When ZrFe2BC (Cmcm) is calculated with DFT (r2SCAN), the largest spin magnetic moment in an atom-centered sphere is 1.96 μ_B and the energy of the lowest competing magnetic order relative to the lowest altermagnetic order is -80 meV per magnetic atom.
We ran r2SCAN+rVV10 on SnTeSe (Pmn2_1) and found that its mean Bader basin volume V_Bader of Sn is 18.8 Å3, its mean Bader basin volume V_Bader of Te is 36.8 Å3 and its mean Bader basin volume V_Bader of Se is 32.8 Å3.